Calculated properties

Q: What does TPSSh give for tetragonal BeCdHg₂Te₄ (#82)?
A: The enthalpy of mixing ΔH_mix from the I4̄2m end members BeCd₃Te₄ and BeHg₃Te₄ is 1.032 meV/atom.